Simulation summary

* Ru monomer on Cu(110): r2SCAN+rVV10 minimum adatom–Cu distance at the TS of the lowest-barrier hop 2.37 Å, height above the topmost atom of the clean surface at the saddle point of the lowest-barrier hop 1.17 Å, QTAIM (Bader) charge at the saddle point of the lowest-barrier hop -0.03 e, adatom spin moment magnitude (Hirshfeld) at the lowest-barrier hopping saddle point 2.23 Bohr magnetons